Computed values

Fe8Ni (space group #139) | r2SCAN meta-GGA | interband ε2 (3 eV) 14 | interband ε2 (5 eV) 6.0
Ti4NbSiSb2 (space group #140) | r2SCAN meta-GGA | interband ε2 (3 eV) 14 | interband ε2 (5 eV) 10
ScHf4Ti (space group #5) | r2SCAN meta-GGA | interband ε2 (3 eV) 17 | interband ε2 (5 eV) 7.1
AuNbS2 (space group #187) | r2SCAN meta-GGA | interband ε2 (0.5 eV) 0.00 | interband ε2 (0.75 eV) 0.05 | interband ε2 (1 eV) 3.4 | interband ε2 (1.25 eV) 6.3 | interband ε2 (1.5 eV) 8.3 | interband ε2 (2 eV) 14
BiCrS2 (space group #166) | r2SCAN meta-GGA | interband ε2 (3 eV) 12 | interband ε2 (5 eV) 7.0
Ba2Mg2Pd (space group #15) | r2SCAN meta-GGA | interband ε2 (3 eV) 7.4 | interband ε2 (5 eV) 2.8
MoOs3 (space group #194) | r2SCAN meta-GGA | interband ε2 (0.5 eV) 84 | interband ε2 (0.75 eV) 50 | interband ε2 (1 eV) 41 | interband ε2 (1.25 eV) 32 | interband ε2 (1.5 eV) 22 | interband ε2 (2 eV) 20
YHfNi (space group #129) | r2SCAN meta-GGA | interband ε2 (0.5 eV) 36 | interband ε2 (0.75 eV) 17 | interband ε2 (1 eV) 16 | interband ε2 (1.25 eV) 20 | interband ε2 (1.5 eV) 21 | interband ε2 (2 eV) 18
La4Rh2Au5 (space group #10) | r2SCAN meta-GGA | interband ε2 (3 eV) 12 | interband ε2 (5 eV) 7.1
Ti2GaAl2 (space group #83) | r2SCAN meta-GGA | interband ε2 (0.5 eV) 67 | interband ε2 (0.75 eV) 44 | interband ε2 (1 eV) 34 | interband ε2 (1.25 eV) 28 | interband ε2 (1.5 eV) 26 | interband ε2 (2 eV) 18
Mg3RhGa3 (space group #12) | r2SCAN meta-GGA | interband ε2 (3 eV) 14 | interband ε2 (5 eV) 4.8
Y2ScMg8 (space group #12) | r2SCAN meta-GGA | interband ε2 (0.5 eV) 86 | interband ε2 (0.75 eV) 67 | interband ε2 (1 eV) 49 | interband ε2 (1.25 eV) 34 | interband ε2 (1.5 eV) 27 | interband ε2 (2 eV) 17